- hexagonal mercuric oxide [P3_121, trigonal], neutral point defect H_i, supercell of 24 atoms: r2SCAN+D3(BJ) maximum displacement of a host atom from its unrelaxed position 0.246 Å
- Sn2NiPdZr2 [R3m, rhombohedral], neutral point defect H_i, supercell of 24 atoms: DFT (PBEsol) maximum displacement of a host atom from its unrelaxed position 0.089 Å
- W2MoSi6 [Fmmm], (100) surface, 9.1 Å film: SevenNet-0 (machine-learned potential) surface energy per unit area 1.26 J/m2
- YScInN3 [Imm2], (010) surface, 7.1 Å film: DFT (PBE) EA 2.70 eV
- GaAl3O6 [Cm, monoclinic], neutral point defect Vac_Al (site 2 of 3), supercell of 30 atoms: DFT (PBE) average outward displacement of the defect's nearest neighbors 0.147 Å, maximum displacement of a host atom from its unrelaxed position 0.194 Å
- ReMoS4 [Pm, monoclinic]: PET-OMat-S (machine-learned potential) (remark: doubtful: it includes the strain energy of another functional's geometry) formation energy -0.59 eV/atom
- NiAs-type SnCu [P63/mmc], (10-10) surface, 10.7 Å film: DFT (PBEsol) nearest-neighbor distance averaged over all atoms 2.562 Å, film thickness t from the outermost nuclear positions 9.099 Å, smallest interatomic separation 2.483 Å
- alpha-sodium iridate, neutral point defect Vac_Na (site 3 of 3), 36 atoms per supercell, pure elements as reference: DFT (PBE) (remark: doubtful: it includes the strain energy of another functional's geometry) defect formation energy 1.75 eV
- ferroelectric LiTaO3 [R3c], (11-20) surface, 7.8 Å film: HSE06@PBE EA 3.33 eV
- CuCoSi4 [R-3m, rhombohedral], biaxially strained by +4.5% in the (0001) plane ({111} in cubic notation): DFT (PBEsol) lattice constant a 4.026 Å, cell length c 18.17 Å
- Al2GaSc3N6 [P1, triclinic], point defect In_Al (site 1 of 2), sublattice concentration 1/4: MACE-MPA-0+D3(BJ) (machine-learned potential) substitution energy 2.98 eV
- SrPtSi [P213], (001) surface, 13.1 Å film: DFT (PBE) average DOS within approximately ±0.2 eV of the Fermi level 0.455 states/eV per atom
- Ni3Pt2Co [C2/m, monoclinic], (100) slab, d_slab = 12.8 Å: DFT (PBE) surface energy per unit area 1.34 J/m2
- PdCo, (11-20) film, film thickness ~8 Å: AM05 work function φ 4.56 eV
- Cu2SeTe [Pmm2], sheet, 2 layers: PBE+D3(BJ) average DOS within approximately ±0.2 eV of the Fermi level 0.407 states/eV per atom
- P2Se3 [P21/c], sheet, 2 layers: PBE+D3(BJ) EA 3.69 eV
- fcc copper, (110) slab, d_slab = 5.0 Å: DFT (PBE) (remark: doubtful: it includes the strain energy of another functional's geometry) surface energy per unit area 1.53 J/m2; vs measured: Cu (fcc, Fm-3m): mean surface energy = 1.7 J/m²
- Mo2SSe2Te [P3m1, trigonal], point defect As_Se (site 1 of 2), x_As = 25%: PBE+D3(BJ) computed ε(lowest unoccupied) − ε(highest occupied) 0.000 eV
- delta-molybdenum mononitride [P6_3mc, hexagonal], point defect Ti_Mo (site 1 of 2), sublattice concentration 1/16: DFT (LDA) average DOS within approximately ±0.4 eV of the Fermi level 0.420 states/eV per atom
- MoSeTe [P63mc]: r2SCAN+rVV10 lattice constant a 3.426 Å, cell length c 13.61 Å, theoretical density 7.265 g/cc, nearest-neighbor distance averaged over all atoms 2.602 Å, average layer spacing d_avg 6.803 Å
- Ge2SbGaTe5 [P3m1, trigonal]: rev-vdW-DF2 lattice constant a 4.200 Å, cell length c 16.73 Å
- Sn3Ge5 [P3m1, trigonal]: rSCAN computed ε(lowest unoccupied) − ε(highest occupied) 0.047 eV
- VTa [P2_1/m, monoclinic]: DFT (PBE) average DOS within approximately ±0.2 eV of the Fermi level 1.559 states/eV per atom, Fermi velocity averaged over the Fermi surface 3.136 10⁵ m/s
- niobium oxide diiodide [C2, monoclinic], sheet, 3-layer slab: HSE06@PBE E_vac − E_VBM 5.48 eV